DFT results

We ran r2SCAN+rVV10 on wurtzite GaN with 25% Sc on the cation sublattice (biaxially strained (0%) (0001) film, single Ga36Sc12N48 SQS, coherent polarization reversal through the layered hexagonal phase) and found that its volume per cation site (at the transition state) is 22.59 Å³, its c/a ratio (at the transition state) is 1.496 and its computed band gap (at the transition state) is 2.44 eV. We ran r2SCAN+rVV10 on wurtzite Ga0.75Sc0.25N with 12.5% La on the cation sublattice (σ = 0, Ga30Sc12La6N48 SQS (one configuration), lowest path found for P reversal of 48 f.u., no constraint on the path) and found that its volume per cation site (at the transition state) is 26.70 Å³, its c/a ratio (at the transition state) is 1.594 and its computed band gap (at the transition state) is 2.13 eV. We ran r2SCAN+rVV10 on the tetragonal (P42/nmc) phase of ZrO2 with cation-site Sc on 6.25% of cation sites and anion-site F on 3.12% of anion sites (0 GPa, Zr30Sc2O62F2 quasirandom supercell, single configuration) and found that its volume per cation site is 33.59 Å³. We ran r2SCAN+rVV10 on polar orthorhombic (Pca21) ZrO2 with Mg on 3.12% of the cation sites and compensating vacancies on 1.56% of the O sites ((001) film, εxx = εyy = -1%, single SQS cell (Zr31MgO63)) and found that its volume per cation site is 33.43 Å³, its mean polar displacement of the anions from their fluorite sites is 0.282 Å and its mean in-plane stress (positive if tensile) is -4.5 GPa. We ran r2SCAN+rVV10 on wurtzite ZnO ((0001) film at -3% biaxial strain) and found that its volume per cation site is 22.70 Å³, its c/a ratio is 1.712, its mean internal parameter u is 0.3638 and its mean in-plane stress (positive if tensile) is -6.9 GPa. We ran r2SCAN+rVV10 on wurtzite AlN with 20.8% Sc on the cation sublattice (cell relaxed to zero stress, single Al38Sc10N48 SQS, all units switched together via the layered hexagonal phase) and found that its volume per cation site (at the transition state) is 21.08 Å³, its c/a ratio (at the transition state) is 1.294 and its computed band gap (at the transition state) is 2.55 eV. We ran r2SCAN+rVV10 on polar orthorhombic (Pca21) ZrO2 with Sc on 6.25% of the cation sites and compensating vacancies on 1.56% of the O sites ((111) thin film, in-plane biaxial strain +1%, one Zr30Sc2O63 quasirandom supercell, homogeneous ferroelectric switching with the path passing through the tetragonal polymorph) and found that its volume per cation site (at the transition state) is 34.14 Å³ and its computed band gap (at the transition state) is 4.20 eV. We ran r2SCAN+rVV10 on zinc blende GaN with Ca on 12.5% of the cation sites and Hf on 12.5% of the cation sites (stress-free, one quasi-random Ga36Ca6Hf6N48 cell) and found that its volume per cation site is 24.90 Å³. We ran r2SCAN+rVV10 on polar orthorhombic (Pca21) ZrO2 with Al on 6.25% of the cation sites and compensating vacancies on 1.56% of the O sites ((111) film under -1% biaxial strain, one quasirandom Zr30Al2O63 supercell, lowest of the unconstrained polarization-reversal paths found, 32 f.u. reversed) (remark: the polar phase is strongly distorted) and found that its volume per cation site (at the transition state) is 33.67 Å³ and its computed band gap (at the transition state) is 3.95 eV. We ran r2SCAN+rVV10 on polar orthorhombic (Pca21) HfO2 with In on 12.5% of the cation sites and compensating vacancies on 3.12% of the O sites (σ = 0, Hf28In4O62 SQS (one configuration), lowest path found for P reversal of 32 f.u., no constraint on the path) (remark: the saddle is unconfirmed) and found that its volume per cation site (at the transition state) is 33.28 Å³ and its computed band gap (at the transition state) is 4.39 eV. We ran r2SCAN+rVV10 on a tetragonal (P42/nmc) ZrO2 supercell with 6.25 La atoms per 100 cation sites and 1.56 compensating vacancies per 100 O sites, with the dopants filling consecutive cation planes stacked along [001] of the polar phase (supercell of Zr30La2O63, σij = 0 for all components) and found that its volume per cation site is 34.13 Å³. When rock-salt AlN co-doped with 25 at.% Ca and 25 at.% Hf (cation basis) (0 GPa, Al24Ca12Hf12N48 quasirandom supercell, single configuration) is calculated with r2SCAN+rVV10, the volume per cation site is 21.92 Å³.